Computed values

Crystal; Space group; Theory; Remark; Formation energy [eV per atom]
Mn2Li2NiO6; R3, #146; r2SCAN; doubtful: it includes the strain energy of another functional's geometry; -2.0